Calculated properties

Formula  Symmetry  Functional  Result
EuMg₂F₆  P4/mmm, No. 123  r²SCAN  heat of formation -3.88 eV atom⁻¹
VCr₂Ge  P4₂/mmc, No. 131  r²SCAN  G 116 GPa; elastic modulus (E) 265 GPa